First-principles data

Q: What does rMS-RPBEl give for Cr3Pt in Pm-3m?
A: The formation energy is 0.11 eV/atom.

Task: estimate the r2SCAN result for rhombohedral Sb2Te3 in R-3c, No. 167.
Answer: formation energy -0.02 eV/atom
Measurements on Sb2Te3 (trigonal, R-3m) find a formation enthalpy of -0.118 eV/atom.

Task: estimate the vdW-DF2 result for NaAlSiSe4 in I-4.
Answer: formation energy -0.83 eV/atom

Q: What does MACE-MPA-0 (machine-learned potential) give for trigonal cadmium zinc sulfide (CdZn7S8) in P3m1, No. 156?
A: The formation energy is -0.78 eV/atom.

Q: What does mBEEF give for rhombohedral sodium rhodium bromide (NaRhBr6) in R-3, No. 148 (remark: doubtful: it includes the strain energy of another functional's geometry)?
A: The formation energy is -0.62 eV/atom.

Q: What does PET-MAD-S 1.6 (machine-learned potential) give for monoclinic tantalum niobium carbide (TaNbC2) in C2/m, No. 12?
A: The formation energy is -0.72 eV/atom.

Task: estimate the optPBE-vdW result for Zr5Se3S in Cm.
Answer: formation energy -1.21 eV/atom

Q: What does PBEsol give for hexagonal lanthanum platinum arsenide (La2PtAs2) in P63/mmc, No. 194?
A: The formation energy is -1.40 eV/atom.

Task: estimate the PET-OMat-S (machine-learned potential) result for orthorhombic copper titanium nitride (CuTiN2) in Pnma, No. 62.
Answer: formation energy -0.59 eV/atom

Q: What does r2SCAN give for cubic intermetallic HfPdAgAl in F-43m, No. 216?
A: The formation energy is -0.48 eV/atom.

Task: estimate the HSE06 result for tetragonal intermetallic Ti3Ga2 in P4/mbm, No. 127.
Answer: formation energy -0.42 eV/atom

Q: What does PET-OMat-S (machine-learned potential) give for trigonal lithium ytterbium gold phosphide (LiYbAu2P2) in P-3m1, No. 164?
A: The formation energy is -0.72 eV/atom.

Q: What does HSE06 give for cubic Na3SF in Pm-3m, No. 221?
A: The formation energy is -1.76 eV/atom.

Task: estimate the r2SCAN result for thortveitite-type Mg2As2O7.
Answer: formation energy -2.09 eV/atom

Q: What does r2SCAN give for monoclinic intermetallic VZnCd2Pb3 in C2/m, No. 12 (remark: not the ground state)?
A: The formation energy is 0.28 eV/atom.

Task: estimate the HSE06 result for La2Au2AlInGa4 in Pmm2.
Answer: formation energy -0.72 eV/atom